DFT results

Formula; Space group; System; Theory; Remark; Surface energy per unit area [J/m²]
perovskite YRuO₃; -; (100) slab, 5.8 Å film; PBEsol; doubtful; 1.6
orthorhombic Ca₃Ag₂Zn; Cmmm; (100) slab, 7.7 Å film; r2SCAN; doubtful: it includes the strain energy of another functional's geometry; 0.7
tetragonal SrPdNiSb₂; P4/nmm; (100) slab, 4.5 Å film; LDA; doubtful: it includes the strain energy of another functional's geometry; 0.9
tetragonal Co₃Pt₅; P4/mmm; (110) slab, 3.8 Å film; MEAM (force field); -; 2.3
monoclinic SiGe₂N₄; P2₁/m; (010) slab, 6.0 Å film; SCAN; doubtful: it includes the strain energy of another functional's geometry; 2.4
hexagonal Pt₂Si₃; P6₃/mmc; (101̄0) slab, 6.8 Å film; PBEsol; -; 2.0
rhombohedral TaVCrC₂; R3m; (112̄0) slab, 5.9 Å film; PET-OMat-S (machine-learned potential); -; 3.0
tetragonal TaWMoSi₆; I4mm; (110) slab, 9.1 Å film; MS-B86bl; doubtful: it includes the strain energy of another functional's geometry; 2.4